lone copper adatom at a B step on Cu(111) whose edge has tantalum in every second site; transition-state theory on PBEsol with r2SCAN+rVV10's prefactor (remark: the same calculation in r2SCAN+rVV10 missed its lab check on barriers; the adatom is metastable, as it's lower once it enters or rearranges the surface; the added element's arrangement is assumed; only a scale, as the barrier is under 3 kT); intralayer hop rate per path on the terrace, 25 °C 3.6e+11 s⁻¹; intralayer hop rate per path on the terrace, 100 °C 5.1e+11 s⁻¹; intralayer hop rate per path on the terrace, 250 °C 7.7e+11 s⁻¹; intralayer hop rate per path on the terrace, 400 °C 9.6e+11 s⁻¹